{"compound": "pristine RuAl(110)", "system": "surface Ru atom (bonded to 6 Al and 4 Ru, and to 2 C and Ru of the adsorbate; 0.3 Å above the adsorbate-free surface's top heavy atom; one of 2 alike) beside intact adsorbed (2,4-dimethylpentadienyl)(ethylcyclopentadienyl)ruthenium, coverage 1.00 per nm²", "method": "RPBE ΔSCF on r2SCAN+rVV10 geometries", "remark": "its lab check passed, but had no case like this; partly dissociated, with a bond stretched by over 18%", "Ru 3d5/2 chemical shift referenced to the substrate's own Ru 3d5/2 line [eV]": 0.52}